DFT results

1. Bi3As5 in R3m, at 1 GPa: rev-vdW-DF2 (remark: doubtful) DOS near EF (about ±0.2 eV) 0.076 states/eV per atom
2. hexagonal close-packed Re, +0.75% (0001) biaxial strain: DFT (PBEsol) DOS near EF (about ±0.2 eV) 0.821 states/eV per atom, energy difference ΔE with respect to the unstrained lattice 4.085 meV atom⁻¹, mean in-plane stress (negative in compression) 5.484 GPa
3. O4 Si1 Sn1 in C2, +1.2% (010) biaxial strain: DFT (PBE) (remark: doubtful) hole effective mass (harmonic mean over directions) 1.960 m_e
4. O2 Pb1 Se1 Sn1 in P4/mmm: PW91 calculated energy band gap 0.00 eV
5. O4 Pt1 Rh1 in Pmmm, -2.4% (001) biaxial strain: DFT (PBE) a-axis length 3.091 Å, b-axis length 6.290 Å, lattice parameter c 6.549 Å, ρ 9.440 g cm⁻³, mean nearest-neighbor separation 1.961 Å, minimum first-shell distance around Rh 1.928 Å
6. H1 Li1 O10 P3 V1 in C2: DFT (PBEsol) a-axis length 9.208 Å, b-axis length 8.829 Å, lattice parameter c 6.249 Å, ρ 2.199 g cm⁻³, mean nearest-neighbor separation 1.526 Å, ∠(a, c) of the conventional cell 112.1 °
7. Ag1 F6 K2 Sb1 in Fm-3m: HSE06@PBE calculated energy band gap 3.34 eV
8. Pt1 Se2, two-dimensional crystal: MS2 E_vac − E_CBM 4.38 eV
9. Bi1 La1 Lu2 O6 in Pm, using the LaYLu2O6 cell parameters: PW91 calculated minimum direct band gap 3.372 eV
10. S8 Sn1 Ti2 W1 in C2/m, +1% strain applied along the [001] axis: MS2 DOS near EF (about ±0.4 eV) 0.366 states/eV per atom
11. Co1 Nb1 S4 in P-6m2: PBE+D3(BJ) DOS near EF (about ±0.2 eV) 0.749 states/eV per atom
12. bütschliite K2CaC2O6: PBEsol+D3 calculated energy band gap 4.36 eV